DFT results

Compound, Symmetry, System, Method, Density of states within about 0.2 eV of the Fermi energy [states/eV per atom], E_strain [meV/atom], Average in-plane stress (tensile positive) [GPa]
Ag3Cu3Sn2, Pm, +0.75% biaxial strain in the (001) plane, DFT (PBEsol), 0.243, 0.540, 0.577